* Cu1 Pd2 Sc3 (P4/mmm): r2SCAN unit cell dimension a 3.288 angstrom, cell length c 9.755 angstrom, mass per unit volume 6.476 g cm⁻³, average distance from each atom to its closest neighbor 2.827 angstrom, minimum atomic pair distance r_min 2.815 angstrom
* Ag1 Ga2 Sc4 Zn1 (R-3m), neutral gallium-site vacancy (V_Ga), 32-atom cell, from the pure elements: r²SCAN+SOC (remark: doubtful: it includes the strain energy of another functional's geometry) E_form 2.5 eV
* (100)-oriented B1 P1 Se4 surface (I-4), 8.4 Å film: r²SCAN+rVV10 theoretical smallest valence-to-conduction band gap at the same k-point 0.199 eV
* Ca3 Pd4 Sr1 (P4/mmm), neutral calcium self-interstitial (Ca_i), 32-atom cell: r2SCAN mean density of states in a window of roughly ±0.4 eV centred on EF 0.318 states/eV per atom
* (110)-oriented Cu4 Y3 Zn2 surface (C2/m), 15.5 Å film: PET-MAD-S 1.6 (machine-learned potential) surface energy per unit area 1.2 J m⁻²
* beta-uranium disilicide (P6/mmm): LDA net spin moment 0.4 Bohr magnetons per atom
* cubic perovskite CsFeF3: r2SCAN unit cell dimension a 4.246 angstrom [expt.: a = 4.283 Å (cubic perovskite, metastable high-pressure phase)]
* Al3 As6 B1 Ga2 (Pm), neutral gallium-site vacancy (V_Ga) (site 1 of 2), 24-atom cell: r2SCAN (remark: doubtful: the cell, or its vacuum, may be too small for this result) theoretical largest spacing between adjacent energy levels near the Fermi level 1.173 eV
* (110)-oriented Sr1 Tl1 surface (Pm-3m), 17.0 Å film: PBEsol+D3(BJ) work function Φ 3.0 eV
* Au2 Co1 La5 (Pbam): PBEsol+DMFT largest lasting magnetic moment of any d shell in the paramagnetic regime 0.070 Bohr magnetons, largest unscreened (instantaneous) d-shell local moment 1.413 Bohr magnetons, quasiparticle mass renormalization 1.021
* Rh3 Sc2 Y1 (P4/mmm), gold at the rhodium position (Au_Rh) (13-fold site), 1 in 12: rMS-RPBEl (remark: doubtful: it includes the strain energy of another functional's geometry) substitution energy 0.2 eV
* N4 Ta1 Zr4 (I4/m): HISS theoretical band-gap energy 0.0 eV
* Sc1 Se2, thin (001)-oriented layer, about 10 Å thick: HSEsol EA 4.0 eV
* ScInO (R-3m): PBEsol ΔEf -2.1 eV per atom
* Ir1 Nb1 Pb1 (F-43m): LDA arithmetic mean of the Voigt and Reuss shear moduli 60.62 GPa, E_Hill 163.8 GPa, c11 263.4 GPa, c12 142.7 GPa, c44 60.80 GPa, Poisson's ratio (Voigt–Reuss–Hill average) 0.351
* Cs2 H4 Pd1 (P42/mnm): PBEsol cell volume per atom 23 A^3/atom